Calculated properties

GW (G₀W₀@r²SCAN) run on K2Na2PbO4 [C2/m] finished: calculated smallest direct gap = 2.290 eV
r2SCAN run on tetragonal Mg₂RuPtCu₄ [I4/mmm] (remark: without LO-TO splitting) finished: top optical phonon = 333 cm⁻¹
PBEsol run on Sr3Bi2 [R-3] finished: lowest optical phonon at the zone centre (negative if imaginary) = 48.41 cm⁻¹
MACE-MPA-0 (machine-learned potential) run on orthorhombic PbGe₂Si₅ [Pmm2] finished: lowest optical phonon at the zone centre (negative if imaginary) = 52.82 cm⁻¹